Computed values

wurtz-stannite AgCd2GaS4, -4.5% biaxial strain in (001), no Poisson relaxation / DD-RSH-CAM / calculated min. direct gap 2.748 eV; vs experiment: unstrained AgCd2GaS4 (orthorhombic, Pmn21): optical gap = 2.15 eV (300 K)
monoclinic Ru4NiGe5 [No. 12] / DFT-PBEsol / calculated energy band gap 0.0 eV